DFT results

Ru(0001) (clean surface), reaction Ir(acac)3 → C15H20IrO6* + H* (by C-H scission; Ir(acac)3 = tris(acetylacetonato)iridium) at a full inhibitor layer of (dimethylamino)trimethylsilane (bound by SiMe3(NMe2) → SiC5H14N* + ½ H2; 1.9 per nm²), less one molecule per cell,, 1.57 nm² surface unit cell, gas-phase pressure of 10 Pa / transition-state theory on optB88-vdW//r2SCAN+rVV10 (remark: not checked against measurements; assumes that the H is carried off; with estimated vibrations) / log10 of net reaction events per site per second at 150 °C, disregarding competing reactions 4.1 / log10 of net reaction events per site per second at 250 °C, disregarding competing reactions 4.0 / log10 of net reaction events per site per second at 350 °C, disregarding competing reactions 3.5
amorphous HfO2 with 6.7 OH per nm², reaction O-H* + HfCl4 → O-HfCl3* + HCl at a full inhibitor layer of dichlorodimethylsilane (bound by SiMe2Cl2 + H* → SiC2H6Cl* + HCl; 3.3 per nm²), less one molecule per cell,, 1.19 nm² cell, gas at 10 Pa / transition-state theory on r2SCAN+rVV10 (remark: not checked against measurements; one patch of a glass that a learned potential made; with estimated vibrations) / log10 of net reaction events per site per second at 150 °C, disregarding competing reactions -0.9 / log10 of net reaction events per site per second at 250 °C, disregarding competing reactions -0.4 / log10 of net reaction events per site per second at 350 °C, disregarding competing reactions -0.4
a-Si₃N₄ surface bearing 4.3 NH₂ groups and 4.3 NH groups per nm², reaction C8H18O3P* + H* → C8H18 + HO3P* at a full inhibitor layer of octylphosphonic acid (bound by OctPO3H2 + NH2* → PC8H18O3* + NH3; 4.3 per nm²), surface cell area 1.16 nm² / transition-state theory on r2SCAN+rVV10 (remark: this method missed its lab check on layers' densities and losses; its edge-sharing tetrahedra may be unusually reactive; one patch of a glass that a learned potential made; other bonds change too; the slab has a lower form) / log10 of net reaction events per site per second at 150 °C, disregarding competing reactions -19.3 / log10 of net reaction events per site per second at 250 °C, disregarding competing reactions -13.0 / log10 of net reaction events per site per second at 350 °C, disregarding competing reactions -8.7 / log10 of net reaction events per site per second at 450 °C, disregarding competing reactions -5.6
TiN(111), with a full layer of O in the places of the next N, and H on one O in three, carrying the product of Ru(chd)(CO)3 → Ru(chd)(CO)2* + CO, reaction Ru(chd)(CO)2* + H2 → RuH(CO)2(chd·H)* (and then RuC8H10O2 leaves to the gas), 0.93 nm² surface unit cell, gas-phase pressure of 10 Pa / transition-state theory on optB88-vdW//r2SCAN+rVV10 (remark: not checked against measurements; a higher saddle may lie on the way; an unconfirmed saddle; an upper limit; from a constrained structure, not a true saddle) / log10 of net reaction events per site per second at 150 °C, disregarding competing reactions -1.8 / log10 of net reaction events per site per second at 250 °C, disregarding competing reactions -0.5 / log10 of net reaction events per site per second at 350 °C, disregarding competing reactions 0.2 / log10 of net reaction events per site per second at 450 °C, disregarding competing reactions 0.8
amorphous SiO₂ with 4.1×10¹⁴ OH/cm², reaction O-H* + Ru(EtCp)2 → O-Ru(EtCp)* + EtCpH (Ru(EtCp)2 = bis(ethylcyclopentadienyl)ruthenium) at a full inhibitor layer of 1,3-dimethylimidazol-2-ylidene (bound by IMe + H* → C5H9N2*; 0.7 per nm²), 1.45 nm² surface unit cell, gas-phase pressure of 10 Pa / transition-state theory on ωB97M-V//r2SCAN+rVV10 (remark: not checked against measurements; one patch of a glass that a learned potential made; the product can fall back, so it assumes a further step that takes 1 s; the slab has a lower form; with estimated vibrations) / log10 of net reaction events per site per second at 150 °C, disregarding competing reactions -19.9 / log10 of net reaction events per site per second at 250 °C, disregarding competing reactions -16.5 / log10 of net reaction events per site per second at 350 °C, disregarding competing reactions -14.3
W(110) (clean surface), reaction C6H6N* + H2 → aniline + H* at a full inhibitor layer of aniline (bound by aniline → C6H6N* + ½ H2; 2.7 per nm²), 1.48 nm² surface unit cell, gas-phase pressure of 10 Pa / transition-state theory on optB88-vdW//r2SCAN+rVV10 (remark: r2SCAN+rVV10 missed its lab check on layers' densities and losses; the loss may only thin the layer) / log10 of net reaction events per site per second at 150 °C, disregarding competing reactions -16.6 / log10 of net reaction events per site per second at 250 °C, disregarding competing reactions -9.8 / log10 of net reaction events per site per second at 350 °C, disregarding competing reactions -6.4 / log10 of net reaction events per site per second at 450 °C, disregarding competing reactions -4.3
Mo(110) (clean surface), reaction [C5H7O2]* + Ru(tmm)(CO)3 → [C5H7O2]Ru(tmm)(CO)2* + CO (Ru(tmm)(CO)3 = tricarbonyl(trimethylenemethane)ruthenium) at a full inhibitor layer of acetylacetone (enol) (bound by Hacac → C5H7O2* + ½ H2; 3.3 per nm²), less one molecule per cell,, 1.54 nm² surface unit cell, gas-phase pressure of 10 Pa / transition-state theory on rev-vdW-DF2//r2SCAN+rVV10 (remark: not checked against measurements; from a constrained structure, not a true saddle; the constraint may raise the top; with estimated vibrations) / log10 of net reaction events per site per second at 150 °C, disregarding competing reactions -11.4 / log10 of net reaction events per site per second at 250 °C, disregarding competing reactions -9.8 / log10 of net reaction events per site per second at 350 °C, disregarding competing reactions -8.6
Cu(111) (clean surface), reaction Co(CO)3(NO) → Co(CO)3* + NO* at a full inhibitor layer of aniline (bound by aniline → C6H6N* + ½ H2; 5.4 per nm²), less one molecule per cell,, 1.48 nm² surface unit cell, gas-phase pressure of 10 Pa / transition-state theory on r2SCAN+rVV10 (remark: not checked against measurements; from a constrained structure, not a true saddle; the product can fall back, so it assumes a further step that takes 1 s; the top may be a constrained point on the way into the layer; with estimated vibrations) / log10 of net reaction events per site per second at 150 °C, disregarding competing reactions -22.1 / log10 of net reaction events per site per second at 250 °C, disregarding competing reactions -20.4 / log10 of net reaction events per site per second at 350 °C, disregarding competing reactions -19.2
dimerized (100) face of Si₀.₅Ge₀.₅ (2×1 reconstruction, every dimer atom singly H-terminated), reaction Ge-H* + Hf(NEtMe)4 → Ge-Hf(NEtMe)3* + HNEtMe (Hf(NEtMe)4 = tetrakis(ethylmethylamido)hafnium), 1.22 nm² surface unit cell, gas-phase pressure of 10 Pa / transition-state theory on rev-vdW-DF2//r2SCAN+rVV10 (remark: this method missed its lab check on sticking probabilities; crowded by its periodic images; one random arrangement of the alloy) / log10 of net reaction events per site per second at 150 °C, disregarding competing reactions 2.6 / log10 of net reaction events per site per second at 250 °C, disregarding competing reactions 1.6 / log10 of net reaction events per site per second at 350 °C, disregarding competing reactions 0.9 / log10 of net reaction events per site per second at 450 °C, disregarding competing reactions 0.3
hydrogen-terminated silicon (110) surface with one H atom on each topmost Si, reaction Ru(tmm)(CO)3 → Ru(tmm)(CO)2* + CO (Ru(tmm)(CO)3 = tricarbonyl(trimethylenemethane)ruthenium), 1.25 nm² surface unit cell, gas-phase pressure of 10 Pa / transition-state theory on rev-vdW-DF2//r2SCAN+rVV10 (remark: this method missed its lab check on sticking probabilities) / log10 of net reaction events per site per second at 150 °C, disregarding competing reactions -17.4 / log10 of net reaction events per site per second at 250 °C, disregarding competing reactions -14.0 / log10 of net reaction events per site per second at 350 °C, disregarding competing reactions -11.7 / log10 of net reaction events per site per second at 450 °C, disregarding competing reactions -10.0
w-CoO(0001) with a bridging OH density of 5.7 × 10¹⁴ cm⁻² (Co native oxide model), reaction C4H9O3P* + H* + H2O → BuPO3H2 + OH* at a full inhibitor layer of butylphosphonic acid (bound by BuPO3H2 → PC4H10O3* + H*; 2.8 per nm²), 1.40 nm² surface unit cell, gas-phase pressure of 10 Pa / transition-state theory on r2SCAN+rVV10 (remark: this method missed its lab check on layers' densities and losses; a higher saddle may lie on the way; an unconfirmed saddle; includes a rearrangement of the surface; other bonds change too; the loss may only thin the layer; with estimated vibrations) / log10 of net reaction events per site per second at 150 °C, disregarding competing reactions -14.5 / log10 of net reaction events per site per second at 250 °C, disregarding competing reactions -10.0 / log10 of net reaction events per site per second at 350 °C, disregarding competing reactions -6.9 / log10 of net reaction events per site per second at 450 °C, disregarding competing reactions -4.7